First-principles data

Formula & Symmetry & System & Functional & Remark & Result \\
\hline
calcium silicide (CaSi$_2$) & No. 166 & off-stoichiometric, +0.2 at.% Si & r²SCAN + transition-state theory with r²SCAN vibrations & this method missed its lab check on diffusion in compounds; a lower path may exist & E$_a$ of Ca net-transport diffusivity (not tracer) at 300 °C, ∥ c 4.71 eV; log10 of the mass-transport (non-tracer) diffusion coefficient of Ca along the c axis in cm²/s at 100 °C -62.3; log10 of the mass-transport (non-tracer) diffusion coefficient of Ca along the c axis in cm²/s at 300 °C -40.0; log10 of the mass-transport (non-tracer) diffusion coefficient of Ca along the c axis in cm²/s at 400 °C -33.9; Arrhenius pre-exponential term for net Ca transport diffusivity along [001], not tracer diffusivity 30 cm²/s; activation volume for net-transport (non-tracer) diffusion of Ca along the c axis 2.26 atomic volumes \\
Al-Ca compound Al$_4$Ca & No. 139 & stoichiometric compound & RPBE + transition-state theory with r²SCAN vibrations & the same calculation in r2SCAN missed its lab check on diffusion in compounds; a lower path may exist & in-plane (basal) diffusion activation energy Q of Ca at 300 °C (net atomic transport, not tracer) 2.64 eV; base-10 logarithm of the in-plane (basal) diffusion coefficient of Ca for net transport rather than tracer motion, in cm²/s, at 100 °C -38.4; base-10 logarithm of the in-plane (basal) diffusion coefficient of Ca for net transport rather than tracer motion, in cm²/s, at 300 °C -25.9; base-10 logarithm of the in-plane (basal) diffusion coefficient of Ca for net transport rather than tracer motion, in cm²/s, at 400 °C -22.5 \\